Q: What does MACE-MPA-0 (machine-learned potential) give for In2GaN3 (Cm, #8)?
A: The cell volume per atom is 15 Å³ per atom.

Task: estimate the GGA-PBE result for LuBiAl2O6 (Fm-3m).
Answer: cell volume per atom 11 Å³ per atom

Task: estimate the GGA-PBEsol result for Li2Mn2CoO8 (C2/m, #12) (remark: doubtful).
Answer: net magnetization 0.2 Bohr magnetons per atom

Q: What does r²SCAN give for In6N5P (P3m1, #156) (+0.8% biaxial strain in the (0001) plane)?
A: The cell volume per atom is 17 Å³ per atom.

Q: What does GGA-PBEsol give for a freestanding sheet of FeSe (-0.8% biaxial strain in its plane) (remark: doubtful)?
A: The lowest optical phonon frequency at Γ (imaginary shown as negative) is 145.2 cm^-1.

Task: estimate the optB88-vdW result for PtSiCSn (R3m, #160) (remark: without LO-TO splitting).
Answer: highest-frequency Γ mode without LO–TO splitting 754 cm^-1

Q: What does GGA-PBEsol give for ordered Mg0.5Cd0.25Zn0.25Se (P4/mmm, #123) (-2.25% biaxial strain in the (110) plane)?
A: The cell volume per atom is 20 Å³ per atom.

Task: estimate the MACE-MPA-0 (machine-learned potential) result for ordered NiGe0.5Si0.5 (P21/m, #11) (+1% biaxial strain in the (001) plane).
Answer: cell volume per atom 13 Å³ per atom

Q: What does r²SCAN give for ordered Mg0.5Zn0.5O (Cm, #8) (+1.2% uniaxial strain along [010])?
A: The cell volume per atom is 12 Å³ per atom.

Q: What does RPBE give for HfSnS4 (P-4m2, #115)?
A: The electronic DOS in a window of about ±0.2 eV centered on the Fermi energy is 0.087 states/eV per atom.

Q: What does GGA-PBEsol give for NdFeNi4 (P-6m2, #187)?
A: The net magnetization is 1.1 Bohr magnetons per atom.
Measurements on NdFeNi4 (P6/mmm) find a saturation moment per atom of 0.895 μB.

Task: estimate the HSE06@PBE result for PbSrHfZrO6 (F-43m, #216).
Answer: calculated Eg^dir 4.696 eV